Calculated properties

r2SCAN molecular dynamics run on Si0.5Ge0.5(100)-(2×1), with one H on each dimer atom, then modified (H replaced by Cl: 1.6 per nm²), recoil ejection of SiCl from the surface, kick along the outward normal to the group SiCl as a whole, which has 3 Si-Ge bonds to the surface and whose Si lies 1.94 Å below the highest atom, 1.22 nm² cell at 0 K, one trajectory after a recoil of 8.05 eV finished: instantaneous restoring force experienced by the SiCl moiety at time 10.32 fs = 3.20 eV/Å, instantaneous restoring force experienced by the SiCl moiety at time 23.74 fs = 4.17 eV/Å, instantaneous restoring force experienced by the SiCl moiety at time 36.57 fs = 2.44 eV/Å, instantaneous restoring force experienced by the SiCl moiety at time 54.17 fs = 1.67 eV/Å, instantaneous restoring force experienced by the SiCl moiety at time 73.97 fs = 1.23 eV/Å, instantaneous restoring force experienced by the SiCl moiety at time 98.17 fs = 0.85 eV/Å